Formula	Space group	Case	Functional	Remark	Defect formation energy E^f for a mid-gap Fermi level [eV]
BaCaMgPSb	Cmc2₁	V_Ca defect, at the allowed chemical potentials that minimize its formation energy	r²SCAN+rVV10 with HSE06 band edges	further charges may be stable	2.73